Simulation summary

Task: estimate the PBE0-D3(BJ)//ωB97X-D3(BJ) result for the gas-phase dissociative ionization e⁻ + Sc(SMe)3 → Sc(SMe)2⁺ + SMe + 2 e⁻ (remark: not checked against measurements).
Answer: thermochemical threshold energy at 0 K 9.73 eV

Task: estimate the r2SCAN on r2SCAN+rVV10 geometries result for one HF molecule in non-crystalline GeS₂ (at one cell's bottleneck, in a ring of 8 Ge and 8 S atoms, centred 2.41 Å from the nearest atom of the undisturbed glass, closest contact H to S 1.97 Å) (remark: not checked against measurements; a learned potential made the glass).
Answer: barrier to permeation (highest point of the easiest path through the glass, relative to the free gas) 0.09 eV and barrier to diffusion (highest point of the easiest path through the glass, relative to the lowest site) 0.46 eV

Task: estimate the r2SCAN on HSE06 geometries result for the Sc_Si–Fᵢ center in 4H-carborundum (polytype 4H, quasicubic (k) site of the Si sublattice, defect charge -1, total spin 1/2, local symmetry ≈ C1) (remark: this charge is never the stable one).
Answer: net spin on all the C atoms 0.85 electrons, net spin on all the F atoms 0.02 electrons, net spin on all the Sc atoms 0.10 electrons and net spin on all the Si atoms 0.03 electrons

Q: What does r2SCAN on r2SCAN+rVV10 geometries give for a surface Ru atom (bonded to 9 Ru, and to N of the adsorbate; 0.1 Å above the adsorbate-free surface's top heavy atom) beside intact adsorbed HNEtMe on bare Ru(0001) (coverage 0.99 per nm²)?
A: The Bader charge of Ru (ground state) is 0.10 e and the Bader charge of Ru (with the core hole, counting its charge) is -0.18 e.

Q: What does RPBE//r2SCAN+rVV10 give for the reaction H* + H* → H2(g) (recombinative desorption) at two bonded surface atoms (Ga-H and N-H) on otherwise clean GaN(101̄0) with one Mg atom in the nearest like top site that isn't bonded to the site (lateral cell area of 1.32 nm²) (remark: not checked against measurements)?
A: The reaction energy (to the separated products) is 1.44 eV, the reaction energy (to the adsorbed products, before desorption) is 1.48 eV and the desorption energy of the gaseous product is -0.04 eV.

Q: What does r2SCAN+rVV10 give for P substituting for Ti at the coincidence interface of C54 TiSi2(001) with two sheets of graphene (one solute atom per 0.59 nm², matched at 1:4 surface cells, rotated by 0.1°, graphene strained by -2.8% and -3.4%, with a the shortest axis and c the longest) (remark: the same calculation in r2SCAN missed its lab check; an idealized interface, with no sites tried inside the graphene; may depend strongly on the coverage; the fracture surfaces are metastable)?
A: The Rice-Wang change in the work of separation per solute atom (negative if embrittling) (solute on the TiSi2 fracture surface) is -0.64 eV and the change in the work of separation per area (solute on the TiSi2 fracture surface) is -0.17 J/m².

Q: What does rev-vdW-DF2 on r2SCAN+rVV10 geometries give for the reaction Si-Si + HCl → Si-Cl + H-Si of one molecule with one Si-Si bond in silicon-rich amorphous SiN:H network in which H makes up 13% of the atoms (Si₅₂N₅₆H₁₆ cell) (at one 2.43 Å bond picked for a low transition state, with the attacked Si bonded to 1 H, 2 N and 1 Si, and the leaving Si to 3 N and 1 Si at angles of 91°, 98° and 145° to the bond) (remark: not checked against measurements; the glass is a bond-switching model)?
A: The energy of the molecule beside the bond before it reacts (relative to the free gas and the empty glass) is -0.43 eV.

Q: What does r2SCAN give for the Sn_Hf–Y_Hf center in monoclinic hafnium dioxide (space group P2₁/c, No. 14) (lowest formation energy configuration for each q) (remark: the supercell may bias an open shell's anisotropy; not checked against measurements)?
A: The slope of the formation energy with tensile biaxial strain in the (001) plane (charge 0) is -101 meV/% and the slope of the formation energy with tensile strain under uniaxial stress along [100] (charge 0) is -31 meV/%.